DFT results

Task: estimate the HSE06 on r2SCAN geometries result for a Zn atom (bonded to 3 O; to 4 O without the defect; 2.00 Å from the defect) at an O vacancy (charge 0; the missing O was bonded to 2 In, 1 Ga and 1 Zn; nearest metals Ga at 1.6 Å, In at 1.9 Å, Zn at 2.0 Å, In at 2.3 Å and In at 3.6 Å) in amorphous InGaZnO4 (cooled at 270 K/ps) (remark: such values missed their lab check; a learned potential made the glass).
Answer: ⁶⁷Zn C_Q 38.0 MHz

Q: What does r²SCAN give for a Zn atom (bonded to 4 O; 3.71 Å from the defect) at interstitial H (charge +1; as a hydroxyl; nearest metals Zn at 2.2 Å, Zn at 2.4 Å, Zn at 2.5 Å, Ga at 2.5 Å and In at 2.7 Å) in amorphous In-Ga-Zn-O (In:Ga:Zn = 1:1:2) (remark: such values missed their lab check; a learned potential made the glass)?
A: The ⁶⁷Zn C_Q is 8.7 MHz and the quadrupolar asymmetry is 0.74.